| Compound | Symmetry | Functional | Remark | Highest zone-center phonon frequency [cm⁻¹] |
|---|---|---|---|---|
| Co4Pd3Pt2 | C2/m | DFT-PBEsol | without LO-TO splitting | 238 |